First-principles data

Q: What does DFT (r2SCAN) give for Zr₄Ni₃As₈ (P-4m2)?
A: The Drude plasma frequency is 3.97 eV, the rms band velocity at the Fermi level is 6.10 ×10⁵ m/s, the resistivity–mean free path product (ρλ) is 21.0 ×10⁻¹⁶ Ω m², the minimum plasma frequency is 1.96 eV, the maximum plasma frequency is 4.66 eV and the ρλ product along the best axis is 15.8 ×10⁻¹⁶ Ω m².

Q: What does DFT (r2SCAN) give for SrCaAu₃ (Cmcm)?
A: The L* is 75, the a* coordinate in CIELAB color space is -3, the CIE b* is 8 and the CIELAB chroma is 9.